First-principles data

Formula; Space group; Case; Theory; Remark; Structural relaxation energy of the q = 0 state from the atomic positions of the q = -1 state [eV]; Huang–Rhys factor in charge state 0, starting from the geometry of charge state -1; Effective mode energy in charge state 0, one-dimensional 0/-1 configuration coordinate [meV]; Structural relaxation energy of the q = -1 state from the atomic positions of the q = 0 state [eV]; Huang–Rhys factor in charge state -1, starting from the geometry of charge state 0; Effective mode energy in charge state -1, one-dimensional 0/-1 configuration coordinate [meV]
wurtzite GaN; P63mc; F on N's site next to a vacancy of Ga, net spin 1 μB at charge 0 and 0 μB at charge -1; HISS; such values missed their lab check; 0.71; 16; 39; 0.75; 16; 42